Computed values

A neutral S monovacancy (VS) (next to 1 Cd, 1 Mg and 2 Zn) in monoclinic ordered Mg<sub>0.25</sub>Cd<sub>0.5</sub>Zn<sub>0.25</sub>S [Pm] (32-atom supercell at -1.2% equibiaxial strain in (001) ({10-10} in the parent's Miller-Bravais indices), pure elements as reservoirs) was studied in DFT (r2SCAN) (remark: doubtful: it includes the strain energy of another functional's geometry), where its formation energy equals 3.58 eV.
Within MACE-MPA-0 (machine-learned potential), a neutral H interstitial (H<sub>i</sub>) in rhombohedral ordered Sn<sub>0.75</sub>Si<sub>0.25</sub>O<sub>2</sub> [R-3] (24 atoms per supercell, pure elements as reference) is found to have a formation energy of -0.04 eV.
Si at the Ga position (SiGa) in rhombohedral GaInSe<sub>3</sub> [R32] (1/6 substitution) was studied in DFT (r2SCAN), where its density of states within about 0.4 eV of the Fermi level equals 0.175 states/eV per atom.
Within DFT-PBEsol, a neutral Se monovacancy (VSe) in a sheet of CdSbSe<sub>3</sub> (30 atoms per supercell, pure elements as reference) (remark: doubtful) is found to have a formation energy of -0.21 eV.
Within PET-MAD-S 1.6 (machine-learned potential), cubic AgGa<sub>3</sub>Mg<sub>8</sub>Li<sub>4</sub> [Pm-3m] is found to have a shear modulus (Hill average) of 33.12 GPa, a Young's modulus (Hill average) of 78.80 GPa, a highest zone-centre vibration of the computed cell of 362.1 cm⁻¹, an energy of mixing from LiMg2Ag and LiMg2Ga in the Fm-3m structure of -12.26 meV/atom, a Poisson's ratio (Hill average) of 0.190 and a longitudinal speed of sound in a polycrystal of 5.271 km/s.
Within DFT-PBEsol, the trigonal ordered Cd<sub>0.5</sub>Zn<sub>0.5</sub>Se (11-20) surface [P3m1] (thickness t = 8.3 Å) is found to have a surface energy of 0.28 J/m².
Within DFT-PBEsol, the monoclinic ordered GeS<sub>0.5</sub>Se<sub>0.25</sub>Te<sub>0.25</sub> (010) surface [Cm] (thickness t = 9.9 Å) is found to have an electron affinity of 4.15 eV.
Within DFT (LDA), Ge2NI [Pmn21] is found to have a mean electron effective mass of 0.33 electron masses.
the rhombohedral Al<sub>2</sub>Li<sub>3</sub> (0001) surface [R-3m] (thickness t = 18.8 Å) was studied in DFT-PBE, where its density of states within about 0.2 eV of the Fermi level equals 0.387 states/eV per atom.
Within DFT (LDA), the (001) surface of Fe3Ni2 [Immm] (19.7 Å film) (remark: doubtful: it includes the strain energy of another functional's geometry) is found to have a surface energy of 2.85 J/m².
Within DFT-PBEsol, the orthorhombic BaBr<sub>2</sub> (001) surface (thickness t = 14.8 Å) is found to have an electron affinity of 1.90 eV.
trigonal SnCdPbTe<sub>3</sub> [P3m1] was studied in PET-MAD-S 1.6 (machine-learned potential), where its elastic constant C44 equals 21.46 GPa, its Poisson's ratio (Hill average) equals 0.323, its longitudinal speed of sound in a polycrystal equals 2.995 km/s, its transverse speed of sound in a polycrystal equals 1.533 km/s and its elastic Debye temperature equals 161.4 K.
Within hybrid DFT (HSE06), Al3GaAs4 [P3m1] is found to have a computed band gap of 1.98 eV. When Ga0.25Al0.75As (alloy, F-43m) is measured, the band gap is 2.0 eV (300 K, indirect, Schottky barrier photoresponse).
Within MACE-MPA-0 (machine-learned potential), cubic La<sub>4</sub>AsN<sub>3</sub> [Pm-3m] is found to have a bulk modulus of 96 GPa.
triclinic Cd<sub>12</sub>S<sub>10</sub>TeSe [P1] was studied in BLYP+D3, where its volume equals 26.7 Å³ per atom.
trigonal ordered In<sub>0.5</sub>Al<sub>0.5</sub>P [P3m1] was studied in DFT (LDA), where its volume equals 22.3 Å³ per atom.